ordered Ga0.5Al0.5BP2 (space group Pm) by r2SCAN+SOC → theoretical smallest direct gap 0.954 eV
RuCs2O2Cl4 (space group I4/mmm) by evGW@r2SCAN → theoretical smallest direct gap 5.231 eV
rock salt CdS, uniaxial strain ∥ [001]: +1.5% by vdW-DF-C09 (remark: doubtful: the gap is so narrow that the bands may be crossed or inverted) → theoretical smallest direct gap 1.707 eV [experiment: unstrained CdS (wurtzite, P63mc): band gap 2.45 eV (direct)]
Ag2CaGeS4 (space group I222) by DFT-r2SCAN → theoretical smallest direct gap 0.905 eV
Al3PAs2 (space group P3m1), +1.6% biaxial strain in the (0001) plane by mTASK → theoretical smallest direct gap 3.807 eV
TaCu3Se4 (space group P-43m) by DFT (LDA) → theoretical smallest direct gap 0.800 eV
SnSrS3 (space group C2/m) by HSEsol → theoretical smallest direct gap 1.429 eV, hole mass (harmonic mean over directions) 0.575 m_e
MoZnN2 (space group P63/mmc) by DFT-PBEsol → theoretical smallest direct gap 1.541 eV